Simulation summary

DFT (r2SCAN) predicts that an Al substitutional on Ga next to an In substitutional on Ga in beta-Ga$_{2}$O$_{3}$ (C2/m, #12) (charge 0, on the Ga site with 6 O at 1.94 to 2.07 Å, atom: O with 1 Ga at 1.83 Å, 1 Al at 1.86 Å and 1 In at 2.10 Å, 1.9 Å from the defect) has a Bader charge of O (ground state) of -1.39 e and a change in the Bader charge of O (from the perfect crystal) of -0.09 e.
r2SCAN on r2SCAN+rVV10 geometries gives an O atom (in Cl2MoO2; bonded to Mo) of reacted MoO2Cl2 (turned into Cl2FMoO2 (with F from the slab, on F and Ga)) on GaN(10-10), with one F on each top Ga and one H on each top N (coverage 1.01 per nm²) (remark: other products may be lower) a Bader charge of O (ground state) of -0.67 e, a Bader charge of O (with the core hole, counting its charge) of -0.44 e and an adsorbate's gain of Bader electrons with the core hole (which overstates the charge transfer) of 0.26.
DFT (r2SCAN) predicts that Cl on O's site next to Mg on Zr's site in monoclinic ZrO2 (P21/c) (charge -1, on the O site with 3 Zr at 2.05 to 2.16 Å) has a Bader charge of O (one atom 3.4 Å from the defect's centre) of -1.36 e, a Bader charge of Zr (one atom 3.5 Å from the defect's centre) of 2.59 e, a Bader charge of O (one atom 3.5 Å from the defect's centre) of -1.30 e, a Bader charge of O (one atom 3.7 Å from the defect's centre) of -1.36 e, a Bader charge of O (mean over 2 atoms 3.9 Å from the defect's centre) of -1.31 e and a Bader charge of Zr (one atom 4.0 Å from the defect's centre) of 2.64 e.
DFT (r2SCAN) gives Zr on Y's site next to a vacancy of O in cubic Y2O3 (Ia-3) (charge +1, on the Y site with 6 O at 2.25 to 2.33 Å) a Bader charge of O (one atom 4.6 Å from the defect's centre) of -1.47 e.
r2SCAN on r2SCAN+rVV10 geometries gives a surface O atom (bonded to 2 La, and to Ta of the adsorbate; 0.1 Å below the adsorbate-free surface's top heavy atom) beside the adsorbed product of the step O-H* + Ta(NtBu)(NEt2)3 → O-Ta(NtBu)(NEt2)2* + HNEt2 on hydroxylated (0001) surface of hexagonal La$_{2}$O$_{3}$ with 10.0 OH groups per nm² (adsorbed at a surface density of 0.83 × 10¹⁴ per cm²) (remark: one of several forms of this termination; the surface is metastable, as it has a lower form; the product may have lower forms; a little less sure, as it converged slowly) a Bader charge of O (with the core hole, counting its charge) of -0.79 e.
r2SCAN on r2SCAN+rVV10 geometries gives a surface O atom (bonded to H and 2 Al, and to Ir of the adsorbate; donating an H bond to O; 0.1 Å above the adsorbate-free surface's top heavy atom; one of 2 alike) beside the adsorbed product of the step O-H* + Ir(acac)3 → O-Ir(acac)2* + Hacac on hydroxylated α-Al$_{2}$O$_{3}$ (0001) facet with bridge-bonded OH at a surface concentration of 15.3/nm² (adsorbed at a surface density of 0.73 × 10¹⁴ per cm²) (remark: the product may have lower forms) a Bader charge of O (ground state) of -1.36 e, a Bader charge of O (with the core hole, counting its charge) of -0.90 e and a range of the initial-state O 1s shifts over the like atoms (highest less lowest) of 0.09 eV.
r2SCAN on r2SCAN+rVV10 geometries predicts that an O atom (bonded to C; one of 2 alike) of intact adsorbed Co(CO)3(NO) on Ir(111)-(2×2) with 0.25 ML of O in fcc sites (adsorbed at a surface density of 0.98 × 10¹⁴ per cm²) (remark: partly dissociated, with a bond stretched by over 18%; at best metastable, as a reacted form is lower) has a Bader charge of O (ground state) of -1.12 e, a Bader charge of O (with the core hole, counting its charge) of -0.71 e, an adsorbate's gain of Bader electrons with the core hole (which overstates the charge transfer) of 0.87 and a range of the initial-state O 1s shifts over the like atoms (highest less lowest) of 0.18 eV.
r2SCAN on r2SCAN+rVV10 geometries gives an O atom (bonded to Ru; one of 3 alike) of intact adsorbed RuO4 on fluorinated (001) surface of monoclinic HfO$_{2}$ with a bridging F coverage of 7.6 nm⁻² (adsorbed at a surface density of 0.95 × 10¹⁴ per cm²) (remark: one of several forms of this termination; the surface is metastable, as it has a lower form) a Bader charge of O (ground state) of -0.51 e.
DFT (r2SCAN) predicts that one oxygen atom introduced into the amorphous Ni$_{55}$W$_{45}$ structure (one model cell, minimum-energy site, neighbouring W atoms at 2.06, 2.19, 2.21, 2.23 and 2.46 Å) (remark: a most stable site has a host atom moved to another place, and a lower one may have been missed; a learned potential made the glass) has a Bader charge of O of -1.21 e, a rough partial volume of O of 3.3 Å³ and a largest displacement of a host atom (one of Ni) of 3.26 Å.
r2SCAN on r2SCAN+rVV10 geometries gives an O atom (in C5CrO5; bonded to C; 5.1 Å above the adsorbate-free surface's top heavy atom) of the adsorbed product of the step Cr(CO)6 → Cr(CO)5* + CO on β-Si$_{3}$N$_{4}$ (0001) facet functionalized with NH$_{2}$ at 6.0/nm² and NH at 6.0/nm² (adsorbed at a surface density of 0.67 × 10¹⁴ per cm²) (remark: the product may have lower forms) a Bader charge of O (ground state) of -1.17 e, a Bader charge of O (with the core hole, counting its charge) of -0.67 e and an adsorbate's gain of Bader electrons with the core hole (which overstates the charge transfer) of 0.14.
DFT (r2SCAN) predicts that an O atom (bonded to 3 Al at 1.80 to 1.90 Å; 3.8 Å into the amorphous Al2O3 from the electrode's outer plane) in a stack of TaN(001)/amorphous Al$_{2}$O$_{3}$/TaN(001) (remark: one small model of the interface; the stack has a lower, rebuilt form) has a Bader charge of O (ground state) of -1.72 e and a gain of electrons on the atom with a core hole (in the bands within about 1 eV of the Fermi level) of 0.00.
r2SCAN on r2SCAN+rVV10 geometries predicts that a surface O atom (bonded to H and 2 Ti; donating an H bond to N; level with the adsorbate-free surface's top heavy atom) beside the adsorbed product of the step NH3 → NH2* + H* (NH3 dissociates at a bond to H) on clean rutile TiO$_{2}$(110) (adsorbed at a surface density of 0.87 × 10¹⁴ per cm²) (remark: the product may have lower forms) has a Bader charge of O (ground state) of -1.30 e and a Bader charge of O (with the core hole, counting its charge) of -0.83 e.
DFT (r2SCAN) gives an Al substitutional on Si next to an O monovacancy in zircon-type HfSiO$_{4}$ (in the q = +1 charge state) a Bader charge of O (one atom 1.7 Å from the defect's centre) of -1.46 e, a Bader charge of O (mean over 2 atoms 1.9 Å from the defect's centre) of -1.42 e, a Bader charge of Hf (one atom 2.8 Å from the defect's centre) of 2.73 e, a Bader charge of O (mean over 2 atoms 3.0 Å from the defect's centre) of -1.48 e, a Bader charge of O (one atom 3.2 Å from the defect's centre) of -1.59 e and a Bader charge of Hf (one atom 3.3 Å from the defect's centre) of 2.71 e.
DFT (r2SCAN) gives a C substitutional on O next to a Mg substitutional on Hf in ordered Hf$_{0.5}$Zr$_{0.5}$O$_{2}$ (Pc, #7) (polar orthorhombic phase, Hf and Zr in alternate (001) planes, charge -2, on the O site with 2 Hf at 2.04 to 2.14 Å and 1 Zr at 2.17 Å, atom: O with 1 C at 1.53 Å, 1 Mg at 2.03 Å, 1 Zr at 2.10 Å and 1 Hf at 2.73 Å, 1.5 Å from the defect) a Bader charge of O (ground state) of -1.22 e and a change in the Bader charge of O (from the perfect crystal) of 0.10 e.
r2SCAN on r2SCAN+rVV10 geometries predicts that a surface O atom (bonded to Zn, and to W of the adsorbate; 0.2 Å above the adsorbate-free surface's top heavy atom) beside the adsorbed product of the step O-H* + WF6 → O-WF5* + HF on hydroxylated wurtzite ZnO(10-10), with 3.0 terminal OH, 3.0 bridging OH and 3.0 H2O per nm² (coverage 0.75 per nm²) (remark: the product may have lower forms; less sure, as electrons probably drifted into a level that the hole pulls down) has a Bader charge of O (with the core hole, counting its charge) of -0.65 e.
DFT (r2SCAN) gives one oxygen atom introduced into the amorphous Ta$_{50}$C$_{25}$N$_{25}$ structure (one structural model, energetically preferred site, distances to Ta: 1.99, 2.01, 2.21 Å) (remark: a most stable site has a host atom moved to another place, and a lower one may have been missed; a learned potential made the glass) a Bader charge of O of -1.23 e, a rough partial volume of O of 9.4 Å³ and a largest displacement of a host atom (one of Ta) of 2.00 Å.